{"formula": "hexagonal KNaS2", "sg": "P63/mmc, hexagonal", "xc": "r²SCAN+rVV10", "shear modulus [GPa]": 14, "Young's modulus [GPa]": 35}
{"formula": "triclinic Cd16ReSi15N32", "sg": "P1, triclinic", "xc": "HSE06 hybrid DFT", "calculated band gap [eV]": 0.00}